Computed values

| Compound | Case | Theory | Remark | Result |
|---|---|---|---|---|
| CH₂CHCH₂O_ads on nickel (111) | - | RPBE//rev-vdW-DF2 | the same calculation in rev-vdW-DF2 missed its lab check | formation energy (against CH4(g), H2O(g) and H2(g)) 4.35 eV |
| TiBr surface species on C54-TiSi₂(131) with Si and Ti in the outermost layer (axis lengths a < b < c) | - | rev-vdW-DF2 | this method missed its lab check | formation energy (against Ti(s), HBr(g) and H2(g)) -2.45 eV |
| OH adsorbed on Ir(211) with an F precoverage of 14.6 nm⁻² | supercell area of 1.09 nm² | rev-vdW-DF2 | this method missed its lab check on clean surfaces; the layer rearranges into a higher form than its reference, and a lower one may exist; the layer has a lower arrangement that the search missed | formation energy (against H2O(g) and H2(g)) 0.30 eV; change in adsorption energy from the clean surface (positive if weaker) 0.98 eV |
| As on Si's site near the interface of SiO2 on Si(001) (model 3) | 1.6 Å into the amorphous SiO2 from interface 2, at a site bonded to 4 O, Fermi level at the VBM of Si, against grey As and Si | HSE06 hybrid DFT | one site in one model; not checked against measurements | formation energy (charge 0) 5.76 eV; formation energy (charge -1) 6.69 eV |
| Al(CH₃) adsorbed on the mixed aluminum/rhodium-terminated (110) face of RhAl already covered with 8.9 carbon atoms per square nanometer | supercell area of 1.01 nm² | rev-vdW-DF2 | this method missed its lab check on clean surfaces; the surface itself rearranges; the layer rearranges into a lower form than its reference; may include a further rebuilding of the surface; the layer is metastable | formation energy (against Al(s), CH4(g) and H2(g)) -1.71 eV; change in adsorption energy from the clean surface (positive if weaker) -0.76 eV |
| HCO adsorbed on Mo(321) with an F precoverage of 10.8 nm⁻² | supercell area of 1.11 nm² | rev-vdW-DF2 | this method missed its lab check on clean surfaces; the layer rearranges into a higher form than its reference, and a lower one may exist | formation energy (against CH4(g), H2O(g) and H2(g)) 1.34 eV; change in adsorption energy from the clean surface (positive if weaker) 1.16 eV |
| an O vacancy near the interface of Hf0.5Zr0.5O2/SiO2 on Si(001) | 1.0 Å into the amorphous SiO2 from interface 4, the lower (001) face of Si against SiO2, at a site bonded to 2 Si, Fermi level at the VBM of Si, against O2 molecules | r2SCAN meta-GGA | one site in one model; not converged with the cell's size; not checked against measurements | formation energy (charge +2) 6.03 eV |
| N on O's site near the interface of Al2O3 on GaN(0001) | 1.8 Å into the amorphous Al2O3 from interface 2, the N face, (000-1), of GaN against Al2O3, at a site bonded to 3 Al, Fermi level at the VBM of GaN, against N2 molecules and O2 molecules | HSE06 hybrid DFT | one site in one model; not checked against measurements | formation energy (charge +1) 4.65 eV; formation energy (charge 0) 5.19 eV |